{"compound": "surface step HfNF2* + H* → HfNF* + HF* on the Hf/N-terminated (100) face of HfN", "method": "rev-vdW-DF2", "remark": "this method missed its lab check; freeing the products takes more than this barrier; the path's real top is probably higher; a lower minimum lies just before the saddle; only an estimate, as no saddle converged; a reactant or product has no intact minimum", "Ea relative to separately adsorbed reactants [eV]": 2.58}
{"compound": "monoclinic ZrO2", "system": "Hf substituting for Zr paired with Cl substituting for O (HfZr–ClO), charge +1, on the O site with 3 Zr at 2.05 to 2.16 Å, atom: Cl with 1 Hf at 2.42 Å, 4 Zr at 2.43 to 3.30 Å and 9 O at 2.65 to 3.07 Å, part of the defect", "method": "PBEsol ΔSCF on r2SCAN geometries", "remark": "such values missed their lab check, which had only other elements", "Cl 2p binding energy minus that of chlorine substituting for oxygen in charge state +1 [eV]": 0.04}
{"compound": "cyclo[CH2CH2CH2CHCH]* → cyclo[CH2CH2CHCHCH]* + H* on Rh(100)", "method": "harmonic transition-state theory on rev-vdW-DF2", "remark": "this method missed its lab check on barriers", "log10(k1/s⁻¹), forward step, T = 200 °C": 11.2, "log10(k1/s⁻¹), forward step, T = 300 °C": 11.6, "log10(k1/s⁻¹), forward step, T = 400 °C": 11.8, "lg(k_rev/s⁻¹) at 300 °C, site-normalised, unit coverages": 7.0, "log10 of the reaction probability per incident gas molecule at 300 °C": 0.0}
{"compound": "α-quartz SiO2(0001) with 9.7 F per nm²", "system": "etch step (*O)2SiF2 + Cl(g) → (*O)SiClF2 + *O• (Cl• breaking the Si-O back bond, from the Si side), 1.44 nm² cell", "method": "transition-state theory on HSE06-D3(BJ)//r2SCAN+rVV10", "remark": "this method missed its lab check on barriers; semilocal DFT tends to lower or remove radicals' barriers; without the halogen atom's spin-orbit coupling", "log10 of the gas-surface reaction rate per open site in s⁻¹ at 1 Torr and 25 °C, gas phase as the initial state": -20.3, "log10 of the gas-surface reaction rate per open site in s⁻¹ at 1 Torr and 250 °C, gas phase as the initial state": -9.7, "log10 of the gas-surface reaction rate per open site in s⁻¹ at 1 Torr and 600 °C, gas phase as the initial state": -3.9}
{"compound": "Al3Sc", "space_group": "Pm-3m", "system": "free-standing 3.07 nm thick (111) film, 13 atomic layers, with 3.5 O atoms/nm² adsorbed in an ordered layer on the top face", "method": "PBEsol on rescaled r2SCAN geometries", "electronic density of states D(EF) per atom of the conducting material [states/(eV atom)]": 0.337}
{"compound": "near-interface O vacancy in interface model 2 of GeO2 on Ge(001)", "system": "1.5 Å into the Ge from interface 1, total charge 0, reaction: Ge-Ge + H2 → Ge-H + H-Ge", "method": "r2SCAN+rVV10", "remark": "one path at one site in one model; not checked against measurements", "ΔE‡ (forward) [eV]": 2.46}
{"compound": "amorphous In-Ga oxide (In:Ga = 2:1)", "system": "In atom (neighbours O at 2.07, 2.11, 2.15, 2.15 and 2.16 Å; nearest metal Ga at 3.03 Å; 2.21 Å from the defect) at an O vacancy (charge +2; the missing O was bonded to 4 In; nearest metals In at 2.2 Å, In at 2.4 Å, In at 2.6 Å, In at 2.7 Å and In at 3.5 Å)", "method": "HSE06 on r2SCAN geometries", "remark": "such values missed their lab check, which had only other elements; a learned potential made the glass", "indium-115 quadrupolar coupling C_Q [MHz]": 294, "electric-field-gradient (EFG) asymmetry η": 0.68}
{"compound": "(010) YF3", "system": "reaction Y(Me2amd)2* + F* + H(Me2amd)(g) → Y(Me2amd)3* + HF(g) (Me2amd = N,N'-dimethylacetamidinate) at a top Y atom (originally bonded to 8 F), lateral cell area of 1.66 nm²", "method": "ωB97M-V//r2SCAN+rVV10", "remark": "not checked against measurements; a state may be metastable", "energy change on ligand uptake [eV]": 2.55}
{"compound": "ZnO", "system": "Sn substituting for Zn paired with Ag substituting for Zn (SnZn–AgZn), charge +1, atom: Ag with 4 O at 2.19 to 2.53 Å, part of the defect", "method": "PBEsol ΔSCF on r2SCAN geometries", "remark": "such values missed their lab check, which had only other elements", "Ag 3d binding energy minus that of silver substituting for zinc in charge state -1 [eV]": 0.99}
{"compound": "second transition state in the aqueous cleavage of the Si-H bond of Si(SiH3)3-H (a cluster model of silicon) by F⁻", "system": "2 further explicit waters, etchant at 1 mol/L, associative path; at this point: Si-H breaks and H transfer", "method": "B3LYP-D4/C-PCM", "internuclear distance of the scissile Si–H bond to the leaving group [Å]": 2.419, "imaginary frequency magnitude [1/cm]": 178}
{"compound": "GaN(10-10), with one F on each top Ga and one H on each top N", "system": "reacted MoO2Cl2 (turned into Cl2FMoO2 (with F from the slab, on F and Ga)), coverage 1.01 per nm²", "method": "r2SCAN on r2SCAN+rVV10 geometries", "remark": "other products may be lower", "vacuum-level shift upon adsorption (vs. the adsorbate-free surface) [eV]": 0.47}
{"compound": "amorphous In-Zn-O with In:Zn = 1:2", "system": "Zn atom (bonded to 4 O at 1.92 to 2.05 Å) (the lower in coupling of 2 such), quenched sample no. 5, free of defects", "method": "HSE06 on r2SCAN geometries", "remark": "such values missed their lab check; a learned potential made the glass", "⁶⁷Zn C_Q [MHz]": -25.4}
{"compound": "the reaction Ir(cod)(Cp)* → Ir(cyclo[CCH2CH2CHCHCH2CH2CH])(Cp)* + H* on Ir(211)", "system": "cod: 1,5-cyclooctadiene", "method": "RPBE//rev-vdW-DF2", "remark": "the barrier may be far too high, as the path may not begin at the reactant's lowest pose", "apparent activation energy relative to the gas-phase reactant [eV]": -0.15}
{"compound": "amorphous Ga-Zn-O with Ga:Zn = 1:5", "system": "Ga atom (bonded to 4 O; 3.14 Å from the defect) at an O vacancy (charge +2; the missing O was bonded to 1 Ga and 2 Zn; nearest metals Zn at 2.0 Å, Zn at 2.7 Å, Ga at 2.7 Å, Zn at 2.8 Å and Zn at 3.0 Å)", "method": "LAK on r2SCAN geometries", "remark": "such values missed their lab check; a learned potential made the glass; includes a lasting rearrangement of the glass", "quadrupole interaction constant C_Q of the ⁷¹Ga nucleus [MHz]": 14.9}
{"compound": "wurtzite AlN", "space_group": "P63mc", "system": "O on N's site next to Zr on Al's site, charge +1, spin 1/2, about Cs symmetry, nucleus: Al with 4 N at 1.87 to 1.90 Å, 3.3 Å from the atom with the most spin", "method": "DD-PBE0 on HSE06 geometries", "e²qQ/h of ²⁷Al [MHz]": -2.16, "integrated spin magnetization in the atom's Voronoi volume [electrons]": 0.015}
{"compound": "bixbyite Y2O3", "system": "interstitial As (As_i), in the lowest-energy configuration along its migration path", "method": "DFT-HSE06", "remark": "not checked against measurements", "lowest principal value of the defect elastic dipole, q = +3, Fermi energy at the valence-band maximum (expansion positive) [eV]": 8.7, "intermediate principal value of the elastic dipole tensor (positive = expansive) for charge state +3, Fermi level at the VBM [eV]": 8.7, "elastic dipole tensor, max. principal value (q = +3, EF at VBM, > 0 for expansion) [eV]": 18.6}
{"compound": "F-43m InAs containing 5.6×10²⁰ cm⁻³ of P_As defects (3.12% of As sites)", "system": "ordered neutral dopants, r2SCAN+rVV10 lattice parameters of the pristine host, spin-orbit coupling neglected", "method": "HSE06 on r2SCAN geometries", "remark": "not checked against measurements", "folding-corrected conduction band slope dE/dk relative to the undoped band's, at the energy one electron per dopant would fill up to": 1, "spectral weight of the unfolded conduction band at the level corresponding to one electron per dopant [%]": 100, "P contribution to the conduction band at the energy reached by filling it with one electron per dopant [%]": 1.3, "percentage contribution of the replaced atom to the undoped conduction band, at the level it would fill to if each dopant gave one electron [%]": 1.2}
{"compound": "amorphous In-Ga-O with In:Ga = 1:2", "system": "Ga atom (bonded to 4 O; 3.76 Å from the defect) at an O vacancy (charge +2; the missing O was bonded to 2 In and 1 Ga; nearest metals In at 2.1 Å, Ga at 2.2 Å, In at 2.5 Å, In at 2.9 Å and In at 3.1 Å)", "method": "LAK on r2SCAN geometries", "remark": "such values missed their lab check; a learned potential made the glass; includes a lasting rearrangement of the glass", "quadrupole interaction constant C_Q of the ⁷¹Ga nucleus [MHz]": -17.2}
{"compound": "gas-phase dissociative ionization e⁻ + Sn(MeCp)2 → Sn(MeCp)⁺ + MeCp + 2 e⁻", "method": "PBE0-D3(BJ)//ωB97X-D3(BJ)", "remark": "not checked against measurements", "thermodynamic energy threshold E_thr at 0 K [eV]": 7.65}
{"compound": "otherwise bare Ge(001)-(2×1)", "system": "reaction Al(CH3)2* → AlCH3* + CH3* (decomposition of an adsorbed fragment; the group's CH3 moves to a surface Ge atom that is three or more bonds from its site, and its Al atom bonds to a surface Ge atom that is two bonds from its site) at the two atoms of one dimer (Ge-Al(CH3)2 and Ge-CH3), 2.56 nm² slab cell", "method": "RPBE//r2SCAN+rVV10", "remark": "r2SCAN+rVV10 missed its lab check on barriers; a state with two lone dangling bonds may have a lower, spin-polarized form", "activation barrier [eV]": 0.69, "reverse barrier height Eb,rev [eV]": 0.48}
{"compound": "polar-oriented Al0.25Ga0.75N with Si3N4 overlayers", "system": "N atom (bonded to 1 H at 1.02 Å and 2 Si at 1.75 to 1.81 Å; 2.7 Å from the defect's centre; 2.2 Å into the amorphous Si3N4 from the interface at the N face (000-1) of Al0.25Ga0.75N) at an N vacancy (charge 0; spin moment 1 μB; 3.7 Å into the amorphous Si3N4 from the interface at the N face (000-1) of Al0.25Ga0.75N) in a stack", "method": "HSE06 ΔSCF", "remark": "atoms' shifts narrowly missed their lab check; one small model of the interface; the mean of any spin-split line; the carrier is trapped on other atoms nearby; includes this model's interface dipole", "N 1s XPS peak shift towards higher binding energy from the mean peak position inside defect-free Al0.25Ga0.75N [eV]": 0.57}
{"compound": "monoclinic HfO2(-111), initially bare, with O replaced by S at 3.1 per nm²", "system": "recoil ejection of S from the surface, S recoil perpendicular to and away from the surface, outermost site, 2 S–Hf surface bonds, cell area 1.31 nm², 0 K", "method": "PBEsol on r2SCAN geometries", "remark": "not checked against measurements", "unrelaxed removal energy of neutral S (all atoms fixed) [eV]": 7.31}
{"compound": "bare rutile TiO2(110)", "system": "ordered monolayer of the alcohol C4H10O (R-OH → RO* + H*, R = butyl, H* on a surface anion), 5.23 molecules per nm², 2 per cell", "method": "optB88-vdW on rev-vdW-DF2 geometries", "remark": "not checked against measurements; sensitive to the slab's thickness; not every molecule is bonded to the surface; protons moved, so the layer isn't quite the equation's product", "energy of reaction per attached molecule starting from the unfunctionalised substrate and the gas (negative if downhill) [eV]": -1.36}
{"compound": "PbZrO3", "space_group": "Pbam", "system": "Cd on Zr's site", "method": "DFT-HSE06", "remark": "a further charge may be stable", "highest stable charge state [e]": 0.00, "lower limit of the stable charge states [e]": -2}
{"compound": "amorphous Ga-Zn oxide (Ga:Zn = 1:1)", "system": "Ga atom (with a share of the trapped electrons; neighbours O at 1.87, 1.89 and 1.90 Å; nearest metal Ga at 2.54 Å; 1.51 Å from the defect) at an O vacancy (charge 0; the missing O was bonded to 3 Ga; nearest metals Ga at 1.5 Å, Ga at 1.9 Å, Ga at 2.1 Å, Zn at 3.2 Å and Zn at 3.6 Å)", "method": "LAK on r2SCAN geometries", "remark": "such values missed their lab check; a learned potential made the glass; includes a lasting rearrangement of the glass", "quadrupole interaction constant C_Q of the ⁷¹Ga nucleus [MHz]": -13.8, "electric-field-gradient (EFG) asymmetry η": 0.58}
{"compound": "substitutional Sc at a top-layer Al site of the Al-terminated γ-TiAl(110) surface", "system": "Miller indices refer to the four-atom cell", "method": "BEEF-vdW on rescaled rev-vdW-DF2 geometries", "remark": "the same calculation in rev-vdW-DF2 missed its lab check on pure metals", "E_sub (Sc replacing Al, solid Sc and Al as references) [eV]": 0.19, "E_segr from a like site at 5.5 Å depth to this site (negative if exothermic) [eV]": -1.37}
{"compound": "rock salt GaN with Li on 16.7% of the cation sites and Ta on 16.7% of the cation sites", "system": "stress-free, one quasi-random Ga32Li8Ta8N48 cell", "method": "DFT (LDA)", "remark": "not checked against measurements", "cell length a [Å]": 4.234}
{"compound": "oxygen vacancy near the SiO2/Si(111) interface", "system": "2-coordinated site (all Si) in amorphous SiO2, 1.9 Å away from interface 1", "method": "DFT-HSE06", "remark": "one site in one model; shallow levels aren't counted", "charge state stable for all Fermi levels in the Si band gap [e]": 0.00}
{"compound": "bare TiN(100) surface", "system": "one impact of a neutral 50 eV Ar atom, incident at 75° from the normal, on a line that passes 1.63 Å from N at the top and 1.45 Å from Ti 0.2 Å below the top, slab at 0 K, at the moment of the greatest force on the projectile", "method": "r2SCAN+rVV10 on r2SCAN geometries", "remark": "not checked against measurements; one trajectory, not a mean", "system potential energy measured from that of the unperturbed target and the free projectile [eV]": 3.40}
{"compound": "W(110) whose terrace holds 0.9 I atoms per nm²", "system": "etch step *W + *I → WI(g) (the W is an adatom, and takes I from the terrace), lateral cell area of 1.13 nm²", "method": "r2SCAN+rVV10", "remark": "not checked against measurements; the open-shell product is less sure", "ΔE_rxn (to separated products) [eV]": 7.65, "desorption energy of the volatile product [eV]": 7.11}
{"compound": "Hf0.5Zr0.5O2 on Si(001) with an interfacial SiO2 layer", "system": "O vacancy (charge +2; 1.7 Å into the amorphous SiO2 from the SiO2/Hf0.5Zr0.5O2 interface nearest the channel's lower face; nearest its centre are O at 2.4 Å, Si at 2.5 Å and O at 2.6 Å) in a stack", "method": "PBEsol on HSE06 geometries", "remark": "atoms' shifts narrowly missed their lab check; one small model of the interface", "defect-induced initial-state Si 2p core-level shift for one atom 3.5 Å from the defect center [eV]": 0.54, "defect-induced initial-state Zr 3d core-level shift for one atom 3.5 Å from the defect center [eV]": 0.12, "defect-induced initial-state O 1s core-level shift for one atom 3.6 Å from the defect center [eV]": 0.20, "defect-induced initial-state O 1s core-level shift for one atom 3.7 Å from the defect center [eV]": 0.27}
{"compound": "zinc blende Si0.5Ge0.5", "system": "vanadium substituting for Si, an ordered alloy, charge -1, spin 1, about Td symmetry, nucleus: Ge with 4 Si at 2.39 to 2.40 Å, 6.06 Å from the atom with the most spin, mean of 12 alike", "method": "DD-PBE0 on HSE06 geometries", "integrated spin magnetization in the atom's Voronoi volume [electrons]": -0.003}